Computed values

| formula | symmetry | case | functional | calculated VBM–CBM gap [eV] |
|---|---|---|---|---|
| CaHgSb | P-62m, #189 | - | DFT (PBE) | 0.0 |
| Cs2SnCdBr3Cl3 | Pmmm, #47 | using the Cs2SnGeBr3Cl3 cell parameters | DFT (PBEsol) | 0.0 |